Calculated properties

When the vacancy-vacancy pair (VCd–VTe) in CdTe (charge +2, atom: Cd with 3 Te at 2.74 to 2.78 Å, 3.5 Å from the defect) is calculated with r²SCAN ΔSCF (remark: such values missed their lab check, which had only other elements), the Cd 3d core-level shift (CLS) referenced to the ideal bulk crystal is 0.94 eV, the Cd 3d initial-state CLS vs. defect-free bulk is 0.86 eV and the final-state relaxation contribution to the Cd 3d BE shift from the perfect-lattice value is 0.08 eV.